At the DFT-r2SCAN level, B6AsP3Sb2 [P1] shows a m_e* of 0.29 m_e. At the DFT-r2SCAN level, ScLuO3 [P-6m2] shows a m_e* of 0.47 m_e.